{"compound": "CsAuCdTe2", "space_group": "C2/m", "system": "I substituting for Te, 1 in 12", "method": "HSE06", "calculated gap between the highest occupied and lowest unoccupied levels [eV]": 0.000}
{"compound": "RbGaF3", "space_group": "No. 1", "system": "neutral copper at an interstitial site (Cu_i), 30-atom supercell", "method": "LC-ωPBE", "calculated gap between the highest occupied and lowest unoccupied levels [eV]": 6.700, "net spin magnetic moment per cell [Bohr magnetons]": 1, "maximum atom-resolved spin moment [Bohr magnetons]": 0.142}
{"compound": "AuCuIn2Te4", "space_group": "No. 121", "system": "lead on the gold site (PbAu), 1 out of 5", "method": "mBEEF", "calculated gap between the highest occupied and lowest unoccupied levels [eV]": 0.000}
{"compound": "Sn3Ge4Se2Te5", "space_group": "No. 8", "system": "sulfur on the tellurium site (STe) (site 4 of 5), doped with 6.67% sulfur", "method": "r2SCAN+rVV10", "calculated gap between the highest occupied and lowest unoccupied levels [eV]": 0.146}
{"compound": "In2SnMoO8", "space_group": "Cmmm", "system": "neutral Mo-on-In antisite, 24-atom cell", "method": "DSH", "calculated gap between the highest occupied and lowest unoccupied levels [eV]": 2.198, "net spin magnetic moment per cell [Bohr magnetons]": 1, "maximum atom-resolved spin moment [Bohr magnetons]": 0.927}
{"compound": "chalcopyrite-type ZnSnSb2", "system": "phosphorus on the tin site (PSn), 1 out of 8", "method": "HSE06", "calculated gap between the highest occupied and lowest unoccupied levels [eV]": 0.000}
{"compound": "Hf2Sn3S4Se6", "space_group": "No. 156", "system": "neutral hafnium vacancy (VHf) (next to 6 S), 45-atom supercell", "method": "rVV10", "calculated gap between the highest occupied and lowest unoccupied levels [eV]": 0.000}
{"compound": "Hf2SnSe5Te", "space_group": "No. 8", "method": "LDA", "calculated gap between the highest occupied and lowest unoccupied levels [eV]": 0.000}